DFT results

[r2SCAN] MgCa7 [I4/mmm, #139]: states at the Fermi level per eV per atom of its element (Ca 3d) = 0.85